First-principles data

* MgZn3Ge2O8 (Cm, #8): r²SCAN (remark: doubtful: the cell and its end members may not have kept one structure) Mg2GeO4–Zn2GeO4 mixing energy (Cmc21 endmembers as reference) 0.749 meV per atom